First-principles data

hexagonal Ac6AsS5 (space group P63/mmc)
functional: DFT (r2SCAN)
surface energy of the lowest termination of the easiest face: 0.90 J/m²
work function of the lowest termination of the easiest face: 4.93 eV

Mg2RhCuSb2 (space group I-42d)
functional: r2SCAN+rVV10
volume: 19.6 Å³/atom

(111) monoclinic CaGaGeO6Y surface (space group Pm)
functional: DFT (r2SCAN)
surface energy: 1.45 J/m2

HgZn2S3 (space group Fdd2)
functional: hybrid DFT (HSE06)
volume: 21.7 Å³/atom

monoclinic CaHfN6W2 (space group C2/c)
functional: hybrid DFT (HSE06)
calculated band gap: 2.87 eV

monoclinic Hf2Mo7O28Y2 (space group C2/c)
functional: hybrid DFT (HSE06)
calculated band gap: 4.70 eV

rhombohedral Cs2O24Si4Sr3Te4 (space group R-3)
functional: r2SCAN+rVV10
bulk modulus: 62 GPa

C14 Laves phase TbTc2
functional: DFT (r2SCAN)
volume: 18.3 Å³/atom

tetragonal Ir6Th2Y5 (space group I4/mmm)
functional: DFT (r2SCAN)
density: 12.03 g/cm³
cohesive energy: 6.57 eV/atom
states at Fermi level: 0.605 per eV per atom

rhombohedral As2CsPaSc2Te2 (space group R-3m)
functional: DFT (r2SCAN)
formation energy: -1.38 eV/atom

hexagonal Co6NbTe3 (space group P63/m)
functional: DFT (r2SCAN)
volume: 17.4 Å³/atom

Cs2WO(O2)F4 (space group P1)
functional: r2SCAN+rVV10
bulk modulus: 27 GPa